Crystal & Space group & Case & measured & Theory & Remark & Result \\
\hline
Cs2CaF4 & I4/mmm & - & - & r2SCAN & - & formation energy -3.49 eV per atom \\
CsCuMnF6 & #15 & - & - & r2SCAN & - & volume 15.6 Å³ per atom \\
SiClF3 & P21/c & - & - & r2SCAN+rVV10 & - & magnetic moment 0.00 μB per atom \\
CoPdHg8 & #221 & - & - & r2SCAN & - & magnetic moment 0.00 μB per atom \\
CaTi2Ga4 & #139 & - & - & r2SCAN & the magnetic order is undecided & largest atomic moment 0.90 μB; magnetisation 0.23 T; size of the spin polarisation at Fermi level 15 %; lead of parallel spins over the best other order 2 meV per magnetic atom \\
Rb2O & #189 & - & Rb2O (Fm-3m): cohesive energy = 2.57 eV per atom; Rb2O (cubic, Fm-3m): density = 4 g/cm³ (298 K) & r2SCAN & - & density 4.41 g/cm³; energy above competing phases 39 meV/atom; cohesive energy 2.47 eV/atom \\
CoNi14In7 & Amm2 & compare: mixture & - & LDA & - & calculated band gap in LDA 0.00 eV \\
MnCl3 & R-3 & - & - & r2SCAN+U+rVV10 & - & density 3.11 g/cm³; energy above competing phases 70 meV/atom; states at Fermi level 0.08 per eV per atom \\
Sc2GeF8 & #6 & - & - & HSE06 & - & calculated least direct gap 5.66 eV \\
BaS2 & C2/c & - & - & r2SCAN+rVV10, fully quasi-harmonic & - & mean linear thermal expansion at 300 K in the full quasi-harmonic approximation by r2SCAN 14.0 10⁻⁶/K \\
YBi2O4I & #123 & - & - & PBE & - & density 7.64 g/cm³; energy above competing phases -41 meV/atom; cohesive energy 4.79 eV/atom \\
CsTiCl4 & #38 & - & - & r2SCAN+U+rVV10 & - & magnetic moment 0.00 μB per atom \\